According to r²SCAN, an O atom (bonded to 2 Ga and 2 Zn; 3.26 Å from the defect) at interstitial H (charge -1; as a hydroxyl; nearest metals Ga at 2.3 Å, Zn at 2.4 Å, Zn at 2.7 Å, Zn at 2.8 Å and In at 3.0 Å) in amorphous In-Ga-Zn oxide (In:Ga:Zn = 1:3:6) (remark: not checked against measurements; a learned potential made the glass; metals trap two of the electrons, and in HSE06 such forms are almost never as stable as charge +1; without the cell's charged background, about 0.2 eV higher per unit of positive charge; with the core hole its sign may differ) has an O 1s binding energy shift in the initial-state approximation, relative to the O mean in the pristine film of 0.52 eV and an O 1s BE shift (initial state only, same atom, defective minus pristine) of 0.04 eV.